Simulation summary

Formula  Space group  Functional  Remark  Relative energy vs. the Pm polymorph [meV/atom]
SnSi₂  P6/mmm, No. 191  PET-MAD-S 1.6 (machine-learned potential)  doubtful: it relaxed to a cell whose proportions differ from the given one's by over 8%  470.2